We ran hybrid DFT (HSE06) on interstitial O in zinc-blende gallium(III) phosphide (at the energy minimum of the migration path) (remark: not checked against measurements) and found that its minimum principal component of the elastic dipole tensor for q = 0 (positive = expansive) is 2.7 eV, its intermediate eigenvalue of the elastic dipole tensor in charge state 0 (positive for lattice expansion) is 2.7 eV and its maximum eigenvalue of the elastic dipole tensor Pij for q = 0 (positive = expansive) is 15.5 eV.
We ran LAK on r²SCAN geometries on a Zn atom (bonded to 5 O; to 6 O without the defect; 3.80 Å from the defect) at interstitial H (charge +1; as a hydroxyl; nearest metals Zn at 2.5 Å, In at 2.6 Å, Ga at 3.0 Å, In at 3.0 Å and In at 3.2 Å) in amorphous InGaZnO4 (remark: such values missed their lab check; a learned potential made the glass; includes a lasting rearrangement of the glass) and found that its C_Q (e²qQ/h) of ⁶⁷Zn is 21.0 MHz.
When interstitial As in 2H-MoSe2 in P63/mmc is calculated with DD-RSH-CAM (remark: a lower state may be missing; may be too deep; this method missed its lab check), the ε(0/-) − Ev is 0.44 eV and the Ec − ε(0/-) is 0.94 eV.
When cleavage on the (311) plane of Si in Fd-3m (cut between atomic planes 0.41 Å apart) is calculated with DFT (r2SCAN), the maximum local magnetic moment at a rigid opening of 3.6 Å is 0.13 μB and the maximum atomic moment m_max in the large-separation limit of rigid cleavage is 0.16 μB.